DFT results

Formula, System, Theory, Remark, Result
bare amorphous InGaZnO4, "surface Zn atom (bonded to 3 O, and to F of the adsorbate; 1.5 Å below the adsorbate-free surface's top heavy atom) beside intact adsorbed MoF6, coverage 0.86 per nm²", HSE06 ΔSCF on r²SCAN+rVV10 geometries, "its lab check passed, but had no case like this; one small patch, and a learned potential made the glass; partly dissociated, with a bond stretched by over 18%; its calibration, in a metal, may not carry over; a bond of the surface opens", "core-level Zn 2p3/2 binding energy (from the vacuum level of the adsorbate-free surface, calibrated to one measured line) 1027.75 eV"
OH-terminated amorphous HfO2 (6.7 OH nm⁻²), "reaction [C4H10O3P]H* + Hf(NMe2)4 → [C4H10O3P]Hf(NMe2)3* + HNMe2 (Hf(NMe2)4 = tetrakis(dimethylamido)hafnium) at a full inhibitor layer of butylphosphonic acid (bound by BuPO3H2 + OH* → PC4H10O3* + H2O; 3.3 per nm²), in-plane cell area 1.19 nm², pressure of the gas 10 Pa", transition-state theory on ωB97M-V//r²SCAN+rVV10, "not checked against measurements; from a constrained structure, not a true saddle; one patch of a glass that a learned potential made; the top may be a constrained point on the way into the layer; with estimated vibrations", Arrhenius activation energy of the reaction from the adsorbed state (250 °C) 0.38 eV; log10 of the rate constant of the reaction from the adsorbed state in s⁻¹ (250 °C) 3.8; log10 of the reverse rate constant in s⁻¹ (250 °C) 2.5; log10 of the reaction probability per collision (250 °C) -7.9